First-principles data

FeAg12Cd3 (space group Pmm2, no. 25) was studied in PBE, where its highest spin magnetic moment among all atomic sites equals 3.070 Bohr magnetons. AlB7N8 (space group P-6m2, no. 187) was studied in HSE06@PBE, where its computed minimum vertical band gap equals 4.211 eV. galena (PbS) (space group Fm-3m, no. 225) was studied in MACE-MPA-0 (machine-learned potential) (remark: doubtful: it includes the strain energy of another functional's geometry), where its relative energy E_rel (reference: Cmcm structure) equals -44.37 meV/atom. Within revTPSS, TaNbN2 (space group Cm, no. 8) is found to have a density of states within about 0.4 eV of the Fermi energy of 0.126 states/eV per atom.